Heusler Co2MnGa [Fm-3m], neutral Co-on-Ga antisite, 32-atom cell, from the pure elements / PET-OMat-S (machine-learned potential) / formation energy: 1.4 eV
O3-CrKS2, neutral V_Cr center, 28-atom cell, chemical potentials of the pure elements / SevenNet-0 (machine-learned potential) / formation energy: 3.3 eV
alumotantite (TaAlO4), neutral V_Al center, 48-atom cell, chemical potentials of the pure elements / MACE-MPA-0+D3(BJ) (machine-learned potential) / formation energy: 12.2 eV
ZnSiO3 [Imm2], neutral O vacancy (site 3 of 4), 30-atom cell, from the pure elements / AM05 (remark: doubtful: it includes the strain energy of another functional's geometry) / formation energy: 6.3 eV